{"compound": "SrYbHf2O6", "space_group": "R3", "method": "r²SCAN+rVV10", "density ρ [g/cm³]": 8.93, "energy above the convex hull of competing phases [meV atom⁻¹]": 29, "atomization energy per atom [eV/atom]": 7.15}
{"compound": "Gd-Ir-Sn compound GdIr₄Sn₂", "space_group": "I4/mcm", "method": "DFT-PBE", "density ρ [g/cm³]": 14.06, "energy above the convex hull of competing phases [meV atom⁻¹]": 192, "atomization energy per atom [eV/atom]": 5.88, "total DOS at the Fermi energy [per eV per atom]": 0.83}